PdAuCuSn2 (P3m1) was studied in MS1, where its E_f equals -0.28 eV atom⁻¹.